According to DFT-HSE06, Li5NBr2 (space group Immm) (+3% (001) biaxial strain) has a longest center-to-vertex distance in the Li coordination polyhedron of 2.000 Å and a strain perpendicular to the (001) plane of -1.386 %.
According to DFT-HSE06, ordered LiBa0.5Sr0.25Ca0.25P (space group C2/m) (uniaxial strain ε = -0.75% along [100]) has a longest center-to-vertex distance in the Li coordination polyhedron of 2.608 Å and an average strain perpendicular to the loading direction of 0.164 %.
According to DFT-r2SCAN, LiCuAg3Zn4 (space group Imm2) has a longest center-to-vertex distance in the Li coordination polyhedron of 2.813 Å.
At the DFT-r2SCAN level, SrCa5Pt3Li3 (space group Cm) (at 0.5 GPa) shows a longest center-to-vertex distance in the Li coordination polyhedron of 2.473 Å and a (V − V0)/V0 of -2.133 %.
At the DFT-PBEsol level, LiCrS2 (space group C2/m) (at 1.5 GPa) shows a longest center-to-vertex distance in the Li coordination polyhedron of 2.549 Å and a (V − V0)/V0 of -2.090 %.